the gas-phase dissociative ionization e⁻ + Fe(CO) → Fe⁺ + CO + 2 e⁻ was studied in PBE0-D3(BJ)//ωB97X-D3(BJ) (remark: not checked against measurements; a ground state's spin is unsure; the neutral has a lower form), where its thermochemical reaction threshold ΔE(0 K) equals 8.22 eV. H substituting for one Ru atom at a depth of 1.3 Å in Al-terminated RuAl(100) (H sits at the side of the vacancy, whose formation is included) was studied in r2SCAN+rVV10 on rescaled rev-vdW-DF2 geometries (remark: the same calculation in rev-vdW-DF2 missed its lab check on pure metals), where its substitution energy (H taken from gaseous ½ H2, Ru returned to solid Ru) equals 1.61 eV and its E_segr from a like site at 4.3 Å depth to this site (negative if exothermic) equals 0.07 eV. A Cl atom (in ClGa; bonded to Ga) of reacted GaCl3 (split into ClGa (on Ru) and 2 × Cl (on Ru)) on Ru(0001) slab with an ordered (2×2) overlayer of O adatoms in threefold hcp positions (¼ monolayer) (coverage 0.99 per nm²) was studied in PBEsol ΔSCF on r2SCAN+rVV10 geometries (remark: its lab check passed, but had no case like this; other products may be lower), where its binding energy of the Cl 2p3/2 photoemission line (zero at the Fermi level, calibrated using one measured line) equals 198.49 eV. Within transition-state theory on RPBE//r2SCAN+rVV10, the reaction W(CO)6 → W(CO)5* + CO (neutral ligand's displacement) on SiO2(101) surface (α-cristobalite) bearing 4.9 OH/nm² as single silanols (1.63 nm² cell) (remark: not checked against measurements) is found to have a log10 of the reaction rate per free site in s⁻¹ from the gas at 1 Torr and 100 °C of -22.9, a log10 of the reaction rate per free site in s⁻¹ from the gas at 1 Torr and 200 °C of -17.9, a log10 of the reaction rate per free site in s⁻¹ from the gas at 1 Torr and 300 °C of -14.6 and a log10 of the reaction rate per free site in s⁻¹ from the gas at 1 Torr and 400 °C of -12.2.